amorphous InGaZnO4 of low density (5.53 g/cm³), O atom (bonded to 2 In and 2 Zn; 2.81 Å from the defect) at an O vacancy (charge 0; the missing O was bonded to 2 In, 1 Ga and 1 Zn; nearest metals Ga at 1.4 Å, Zn at 1.6 Å, In at 2.5 Å, In at 2.9 Å and Ga at 3.1 Å)
functional: r2SCAN meta-GGA
remark: not checked against measurements; a learned potential made the glass; with the core hole its sign may differ
initial-state O 1s binding-energy shift (relative to its element's mean in the defect-free film): 0.03 eV
initial-state O 1s binding-energy shift (relative to the same atom without the defect): 0.01 eV

amorphous InGaZnO_x (In/Ga/Zn molar ratio 2/1/1), O atom (bonded to 4 In; 2.93 Å from the defect) at interstitial H (charge -1; as a hydroxyl; nearest metals Zn at 2.3 Å, In at 2.6 Å, In at 2.7 Å, In at 3.0 Å and In at 3.0 Å)
functional: r2SCAN meta-GGA
remark: not checked against measurements; a learned potential made the glass; it may ionize in a larger cell; metals trap two of the electrons, and in HSE06 such forms are almost never as stable as charge +1; without the cell's charged background, about 0.2 eV higher per unit of positive charge; with the core hole its sign may differ
initial-state O 1s binding-energy shift (relative to its element's mean in the defect-free film): -0.04 eV
initial-state O 1s binding-energy shift (relative to the same atom without the defect): -0.11 eV

amorphous In-Ga oxide (In:Ga = 1:1), O atom (bonded to 2 In and 2 Ga; 3.08 Å from the defect) at an O vacancy (charge +2; the missing O was bonded to 2 In and 1 Ga; nearest metals Ga at 2.5 Å, In at 2.5 Å, In at 2.6 Å, Ga at 2.7 Å and In at 3.4 Å)
functional: r2SCAN meta-GGA
remark: not checked against measurements; a learned potential made the glass; without the cell's charged background, about 0.2 eV higher per unit of positive charge; with the core hole its sign may differ
initial-state O 1s binding-energy shift (relative to its element's mean in the defect-free film): 0.90 eV
initial-state O 1s binding-energy shift (relative to the same atom without the defect): 0.10 eV

amorphous InGaZnO_x (In/Ga/Zn molar ratio 4/2/3), O atom (bonded to 2 In and 1 Ga; 2.85 Å from the defect) at an O vacancy holding one H (charge +1; as H on metal; the missing O was bonded to 3 In and 1 Zn; nearest metals In at 1.9 Å, Zn at 2.0 Å, In at 2.5 Å, In at 3.1 Å and Zn at 3.5 Å)
functional: r2SCAN meta-GGA
remark: not checked against measurements; a learned potential made the glass; without the cell's charged background, about 0.2 eV higher per unit of positive charge; with the core hole its sign may differ
initial-state O 1s binding-energy shift (relative to its element's mean in the defect-free film): 0.42 eV
initial-state O 1s binding-energy shift (relative to the same atom without the defect): 0.28 eV

amorphous In-Ga-Zn oxide (In:Ga:Zn = 5:1:3), O atom (neighbours In at 2.10 Å (which has 6 O), In at 2.11 Å (6 O), Zn at 2.20 Å (4 O), Zn at 2.22 Å (4 O); 2.58 Å from the defect) at interstitial H (charge -1; as H on metal; nearest metals Zn at 1.7 Å, Zn at 1.8 Å, Zn at 1.9 Å, In at 3.3 Å and In at 3.3 Å)
functional: r2SCAN meta-GGA
remark: not checked against measurements; a learned potential made the glass; usually not the lowest form at this charge; without the cell's charged background, about 0.2 eV higher per unit of positive charge; with the core hole its sign may differ
initial-state O 1s binding-energy shift (relative to its element's mean in the defect-free film): -0.53 eV
initial-state O 1s binding-energy shift (relative to the same atom without the defect): -0.80 eV

amorphous InGaZnO_x (In/Ga/Zn molar ratio 3/1/2), O atom (bonded to 4 In; 3.11 Å from the defect) at interstitial H (charge +1; as a hydroxyl; nearest metals Zn at 2.2 Å, Ga at 2.5 Å, In at 2.6 Å, In at 2.9 Å and In at 2.9 Å)
functional: r2SCAN meta-GGA
remark: not checked against measurements; a learned potential made the glass; without the cell's charged background, about 0.2 eV higher per unit of positive charge; with the core hole its sign may differ
initial-state O 1s binding-energy shift (relative to its element's mean in the defect-free film): 0.07 eV
initial-state O 1s binding-energy shift (relative to the same atom without the defect): 0.16 eV

amorphous InGaZnO_x (In/Ga/Zn molar ratio 2/1/2), O atom (of a hydroxyl; neighbours Zn at 2.03 Å (which has 5 O), Zn at 2.10 Å (4 O), In at 2.23 Å (5 O); H at 0.976 Å; 0.98 Å from the defect) at interstitial H (charge +1; as a hydroxyl; nearest metals Zn at 2.5 Å, Zn at 2.6 Å, In at 2.8 Å, Zn at 2.9 Å and Zn at 3.0 Å)
functional: r2SCAN meta-GGA
remark: not checked against measurements; a learned potential made the glass; without the cell's charged background, about 0.2 eV higher per unit of positive charge; with the core hole its sign may differ
initial-state O 1s binding-energy shift (relative to its element's mean in the defect-free film): 1.67 eV
initial-state O 1s binding-energy shift (relative to the same atom without the defect): 2.10 eV

amorphous In-Zn oxide (In:Zn = 1:3), O atom (of a hydroxyl; neighbours Zn at 2.05 Å (which has 4 O), Zn at 2.09 Å (4 O), Zn at 2.13 Å (5 O); H at 0.968 Å; 0.97 Å from the defect) at interstitial H (charge +1; as a hydroxyl; nearest metals Zn at 2.3 Å, Zn at 2.4 Å, Zn at 2.5 Å, Zn at 2.6 Å and Zn at 2.7 Å)
functional: r2SCAN meta-GGA
remark: not checked against measurements; a learned potential made the glass; without the cell's charged background, about 0.2 eV higher per unit of positive charge; with the core hole its sign may differ
initial-state O 1s binding-energy shift (relative to its element's mean in the defect-free film): 0.66 eV
initial-state O 1s binding-energy shift (relative to the same atom without the defect): 1.12 eV

amorphous Ga₂O₃ (a-Ga₂O₃), O atom (bonded to 3 Ga; 2.81 Å from the defect) at an O vacancy (charge 0; the missing O was bonded to 2 Ga; nearest metals Ga at 1.3 Å, Ga at 1.6 Å, Ga at 3.0 Å, Ga at 3.5 Å and Ga at 3.7 Å)
functional: r2SCAN meta-GGA
remark: not checked against measurements; a learned potential made the glass; includes a lasting rearrangement of the glass; with the core hole its sign may differ
initial-state O 1s binding-energy shift (relative to its element's mean in the defect-free film): -0.47 eV
initial-state O 1s binding-energy shift (relative to the same atom without the defect): -0.26 eV

amorphous Ga-Zn oxide (Ga:Zn = 5:1), O atom (bonded to 1 Ga and 2 Zn; to 1 Ga and 3 Zn without the defect; 2.94 Å from the defect) at an O vacancy (charge 0; the missing O was bonded to 2 Ga and 2 Zn; nearest metals Zn at 1.6 Å, Ga at 1.6 Å, Zn at 2.2 Å, Ga at 2.3 Å and Ga at 3.2 Å)
functional: r2SCAN meta-GGA
remark: not checked against measurements; a learned potential made the glass; with the core hole its sign may differ
initial-state O 1s binding-energy shift (relative to its element's mean in the defect-free film): -0.59 eV
initial-state O 1s binding-energy shift (relative to the same atom without the defect): -0.13 eV